First-principles data

* the aqueous oxidation of the Si-Si bond of Si(SiH3)2(OH)-SiH3 (a cluster model of silicon) by H2O2 with HF, 3 further explicit waters, etchant at 1 mol/L, its parts already together, one-step oxidation: ωB97M-V/C-PCM//B3LYP-D4 (remark: this method missed its lab check; the change with temperature is unreliable) log10 of the Eyring rate per bond in s⁻¹ (80 °C, 1 mol/L of preassociated etchant) -4.9
* Hf(OMe)4 adsorbed on α-cristobalite SiO2(101) with 4.9 single silanols per nm², coverage 0.61 per nm², intact: r²SCAN+rVV10 deformation energy of the surface 0.71 eV, deformation energy of the adsorbate 1.15 eV, interaction energy of the deformed adsorbate and surface -3.51 eV, nonlocal dispersion term of the adsorption energy -0.51 eV
* gaseous SiOF, name: fluorooxosilicon: B2GP-PLYP-D3(BJ)//ωB97X-D3(BJ) adiabatic ionization energy 10.02 eV
* reaction Ir(acac)2* → Ir(acac)* + acac* on Al/Ir-terminated IrAl(110), acac: acetylacetonate: RPBE//rev-vdW-DF2 (remark: this method puts whole depositions too far uphill) reaction energy (each species adsorbed separately) -0.35 eV
* InGaZnO4 (amorphous), O atom (bonded to 2 Ga and 2 Zn at 1.83 to 2.38 Å), defect-free, quenched sample 6: LAK on r²SCAN geometries (remark: such values missed their lab check; a learned potential made the glass) quadrupole coupling C_Q of ¹⁷O -4.06 MHz
* 2H-tungsten(IV) selenide, Be incorporated on the W sublattice (Be_W): DFT-HSE06 (remark: a lower state may be missing) lowest stable charge -2 e
* Si4O5N2 on (001) silicon, Si dangling bond (backed by three Si, a centre of the Pb family) near the interface, 0.9 Å into the Si from interface 1, total charge +1, reaction: among the atoms of Si-H + H in a bond of the channel, a step that breaks Si-H and Si-H and forms Si-Si and H-H: DFT-r2SCAN (remark: one path at one site in one model; a more direct path may be much lower; a lower spin state wasn't relaxed; the same calculation in HSE06 missed its lab check) energy of the transition state relative to the neutral dangling bond alone, H2 in the gas and a hole at the valence edge of Si 0.85 eV
* zinc-blende AlAs [F-43m], In on Al's site, neutral, 1e20 defects/cm³: r²SCAN + T-matrix and Boltzmann transport (remark: this method missed its lab check) mean phonon-defect scattering rate from the force-constant change alone (0.5 THz) 0.0011 ns⁻¹, mean phonon-defect scattering rate from the force-constant change alone (1 THz) 0.022 ns⁻¹, mean phonon-defect scattering rate from the force-constant change alone (1.5 THz) 0.20 ns⁻¹, mean phonon-defect scattering rate from the force-constant change alone (2 THz) 1.8 ns⁻¹, mean phonon-defect scattering rate from the force-constant change alone (3 THz) 29 ns⁻¹, mean phonon-defect scattering rate from the force-constant change alone (4 THz) 12 ns⁻¹
* wurtzite AlN co-doped with Li (4.17% of cation sites) and Si (8.33% of cation sites), stress-free, one quasi-random Al42Si4Li2N48 cell: DFT-PBEsol (remark: not checked against measurements) lattice constant a 3.104 Å, lattice constant c 4.964 Å
* Si3N4/Al0.25Ga0.75N stack with interfaces on the polar Al0.25Ga0.75N faces, N atom (bonded to 3 Si at 1.74 to 1.78 Å; 2.4 Å from the defect's centre; 5.7 Å into the amorphous Si3N4 from the interface at the metal face (0001) of Al0.25Ga0.75N) at interstitial H (charge -1; 4.9 Å into the amorphous Si3N4 from the interface at the metal face (0001) of Al0.25Ga0.75N) in a stack: HSE06 ΔSCF (remark: atoms' shifts narrowly missed their lab check; one small model of the interface) core-level N 1s binding-energy shift (relative to the same atom without the defect) -1.07 eV
* Al3Zr [Pm-3m], interstitial C: RPBE + defect scattering theory (remark: not checked against measurements) residual resistivity in the dilute limit 10.0 μΩ cm per at.%
* nickel monoboride [#63]: DFT-PBEsol (remark: not checked against measurements) ballistic conductance per area (across the (111) plane) 0.681 ×10¹⁵ S/m², ballistic conductance per area (mean over all planes) 0.695 ×10¹⁵ S/m²
* gas-phase reaction ZrF4 → ZrF3 + F: a collision-limit estimate on PBE0-D3(BJ) (remark: not checked against measurements) log10 of an upper bound on the high-pressure rate constant in s⁻¹ (200 °C) -52.8, log10 of an upper bound on the high-pressure rate constant in s⁻¹ (300 °C) -40.6, log10 of an upper bound on the high-pressure rate constant in s⁻¹ (400 °C) -32.0
* amorphous In-Zn oxide (In:Zn = 1:3), O atom (bonded to 2 In and 2 Zn; to 3 In and 1 Zn without the defect; 2.76 Å from the defect) at an O vacancy (charge 0; the missing O was bonded to 2 In and 2 Zn; nearest metals In at 1.4 Å, Zn at 2.1 Å, In at 2.7 Å, Zn at 3.2 Å and Zn at 3.3 Å): DFT-r2SCAN (remark: such values missed their lab check; a learned potential made the glass; includes a lasting rearrangement of the glass) quadrupole coupling C_Q of ¹⁷O 2.19 MHz, field-gradient asymmetry η 0.27
* fluorinated monoclinic ZrO2(-111), with 18.0 F per nm², etch step *ZrF5 + HCl(g) → *ZrF5-Cl + H (on 1 O) (HCl splitting its H-Cl bond), 1.33 nm² cell: rev-vdW-DF2//r²SCAN+rVV10 (remark: not checked against measurements; a lower path may exist; a surface atom is also pulled from its site; other bonds change too; the product isn't quite the equation's; the surface is metastable, as it has a lower form) reverse barrier 0.34 eV
* gaseous CrF4, name: chromium tetrafluoride: ωB97M-V//ωB97X-D3(BJ) (remark: not checked against measurements; unsure, as CCSD(T) disagrees) vertical ionization energy 12.62 eV, adiabatic ionization energy 12.22 eV
* amorphous phase of In-Ga-Zn-O with 3:1:2 cation stoichiometry, Zn atom (bonded to 4 O; 3.37 Å from the defect) at interstitial H (charge -1; as H on metal; nearest metals Ga at 1.6 Å, Zn at 2.1 Å, In at 3.1 Å, Zn at 3.2 Å and In at 3.3 Å): LAK on r²SCAN geometries (remark: such values missed their lab check; a learned potential made the glass; usually not the lowest form at this charge; includes a lasting rearrangement of the glass) quadrupole coupling C_Q of ⁶⁷Zn 13.3 MHz
* gaseous SiH3OCH(CH3)2: PBE0-D3(BJ) dipole moment 1.23 D, HOMO energy -8.05 eV, computed HOMO-LUMO gap 7.85 eV, zero-point energy 324.0 kJ/mol, standard entropy at 298 K 358 J/(mol K)
* gas-phase DI channel e⁻ + YOBr → 2e⁻ + YBr⁺ + O: CCSD(T)//ωB97X-D3(BJ) (remark: not checked against measurements) thermochemical threshold energy at 0 K 13.22 eV
* clean Ru(0001), reaction HfCpCl3 → Hf(C5H5)Cl2* + Cl* (HfCpCl3 = trichloro(cyclopentadienyl)hafnium) at a full inhibitor layer of (dimethylamino)trimethylsilane (bound by SiMe3(NMe2) → SiC5H14N* + ½ H2; 1.9 per nm²), 1.57 nm² cell: r²SCAN+rVV10 (remark: not checked against measurements; the inhibitors move aside, over an unknown barrier) reaction energy (from the separated reactants to the adsorbed products) -1.34 eV
* diffusion of the Si vacancy along the coincidence interface of tetragonal MoSi2(110) with Ru(0001), matched at 7:19 surface cells, rotated by 4.2°, Ru strained by 1.6% and 1.3%: DFT-PBEsol (remark: the same calculation in r2SCAN missed its lab check; an idealized interface) migration barrier (along [-111]) 1.02 eV, migration barrier (in the plane, perpendicular to [-111]) 1.02 eV, migration barrier in the easiest direction minus the bulk's 0.43 eV, migration barrier in the easiest direction minus the bulk's, plus the segregation energy -0.73 eV
* D513 Ni2Al3(11-20) / 4 atomic planes of hcp Ru(0001) / D513 Ni2Al3(11-20) junction, listed from the bottom up, matched at 2:11:2 surface cells, strained by up to 3%, each crystal's close-packed rows turned from the last one's by 2° then 2°: DFT-r2SCAN (remark: this method missed its lab check; an idealized interface) work of adhesion (between the Ru and the upper Ni2Al3) 4.01 J/m²
* the reaction MoBr4* + Si* → MoBr3* + SiBr* on Mo/Si-terminated tetragonal MoSi2(110): harmonic transition-state theory on r²SCAN+rVV10//rev-vdW-DF2 (remark: the same calculation in rev-vdW-DF2 missed its lab check on barriers) log10 of the forward rate constant in s⁻¹ (200 °C, per site at unit coverages) 1.4, log10 of the forward rate constant in s⁻¹ (300 °C, per site at unit coverages) 3.5, log10 of the forward rate constant in s⁻¹ (400 °C, per site at unit coverages) 5.0, log10 of the backward rate constant in s⁻¹ (300 °C, per site at unit coverages) 11.9
* Ga3≡N• dangling bond near the Si3N4/polar GaN interfaces, 1.0 Å into the GaN from interface 2, the N face, (000-1), of GaN against Si3N4, total charge 0, reaction: among the atoms of N• + H2, a step that breaks N-Si and forms N-H and Si-N: RPBE + transition-state theory with a kT/h prefactor (remark: one path at one site in one model; a more direct path may be much lower; not checked against measurements) log10 of the zero-point-corrected forward rate per second (at 125 °C) 0.7, log10 of the zero-point-corrected forward rate per second (at 400 °C) 5.9